Computed values

r²SCAN+rVV10 predicts that a (001)-oriented YFeAl4 surface in Pmma (film 20.0 angstroms in thickness) has a DOS within ~0.2 eV of EF of 0.495 states/eV per atom.
rVV10 gives a sheet of HfZrNbS6 in P312 (2 layers) a DOS within ~0.2 eV of EF of 0.529 states/eV per atom.
r²SCAN gives a (10-11)-oriented BaGa3 surface in P63/mmc (film 7.3 angstroms in thickness) a DOS within ~0.2 eV of EF of 0.502 states/eV per atom.
GGA-PBEsol gives the (100) surface of Au2SnBi in Pmmn (8.8 Å film) (remark: doubtful) a DOS within ~0.2 eV of EF of 0.459 states/eV per atom.
GGA-PBEsol predicts that ScFeIrRh in F-43m has a DOS within ~0.2 eV of EF of 0.663 states/eV per atom, a mean Fermi speed of 2.699 10⁵ m/s, an electron spin polarization in an energy window around EF of -58.26 %, an arithmetic mean of the Voigt and Reuss shear moduli of 73.33 GPa, an isotropic Young's modulus in the Voigt–Reuss–Hill (VRH) scheme of 195.8 GPa and a C11 of 262.7 GPa.
r²SCAN predicts that Pd5Sn in Cmmm has a DOS within ~0.2 eV of EF of 0.568 states/eV per atom.
GGA-PBEsol gives the (110) surface of WMoSi2 in P4mm (8.9 Å film) a DOS within ~0.2 eV of EF of 0.478 states/eV per atom.
TASK predicts that a (100)-oriented Ta2Nb surface in I4/mmm (film 11.5 angstroms in thickness) has a DOS within ~0.2 eV of EF of 0.949 states/eV per atom.
r²SCAN gives a (110)-oriented TaPd2Zn surface in P4/mmm (film 6.0 angstroms in thickness) a DOS within ~0.2 eV of EF of 0.593 states/eV per atom.
r²SCAN predicts that BaAl2Sn2 in I4/mmm has a DOS within ~0.2 eV of EF of 0.314 states/eV per atom.
r²SCAN predicts that the (101) surface of La2Pt2Au in P4/mbm (12.1 Å film) (remark: doubtful) has a DOS within ~0.2 eV of EF of 0.575 states/eV per atom.
WC gives a (001)-oriented FeZn2 surface in I41/amd (film 21.8 angstroms in thickness) a DOS within ~0.2 eV of EF of 0.579 states/eV per atom, an electron spin polarization in an energy window around EF of -45.77 % and a largest single-site spin moment (m_max) of 2.367 Bohr magnetons.
vdW-DF gives Ta4Ir5Zn in P4/mmm a DOS within ~0.2 eV of EF of 0.731 states/eV per atom.
r²SCAN predicts that Pt3AuZn2 in P4/mmm has a DOS within ~0.2 eV of EF of 0.301 states/eV per atom.
r²SCAN gives a (10-10)-oriented Nb2IrCo3 surface in P63/mmc (film 8.2 angstroms in thickness) a DOS within ~0.2 eV of EF of 1.187 states/eV per atom.
LDA predicts that a (100) thin film of TiVAl2 (~8 Å thick ({110} of the parent tetragonal lattice), outermost Al replaced by Tl) has a DOS within ~0.2 eV of EF of 0.920 states/eV per atom.
GGA-PBEsol predicts that a (100)-oriented CaPdNiP2 surface in I-4m2 (film 4.0 angstroms in thickness) has a DOS within ~0.2 eV of EF of 0.299 states/eV per atom.
GGA-PBEsol gives a (110)-oriented Ti4RuFe3 surface in P4/mmm (film 8.4 angstroms in thickness) a DOS within ~0.2 eV of EF of 0.891 states/eV per atom.
GGA-PBEsol predicts that a (0001)-oriented CrRu3 surface in P63/mmc (film 6.3 angstroms in thickness) has a DOS within ~0.2 eV of EF of 1.015 states/eV per atom, an electron spin polarization in an energy window around EF of -19.23 % and a largest single-site spin moment (m_max) of 1.283 Bohr magnetons.
HSE gives the (100) surface of Ta5Pt in C2/m (9.6 Å film) (remark: doubtful: the cells may differ in a second way, such as a distortion that only some of them made, so their differences needn't come from the stated change) a DOS within ~0.2 eV of EF of 0.794 states/eV per atom.
rVV10 gives a free-standing 2D crystal of NbMo2Se6 in Cm (layer count 2) a DOS within ~0.2 eV of EF of 0.511 states/eV per atom.
GGA-PBEsol predicts that the (001) surface of Pd6CuAl2 in Fmmm (18.2 Å film) has a DOS within ~0.2 eV of EF of 0.310 states/eV per atom.
GGA-PBEsol predicts that LiMgPtSb in F-43m has a DOS within ~0.2 eV of EF of 0.123 states/eV per atom.
v2-sregTM predicts that the (110) surface of MgIrAgIn in F-43m (6.8 Å film) (remark: doubtful) has a DOS within ~0.2 eV of EF of 0.490 states/eV per atom.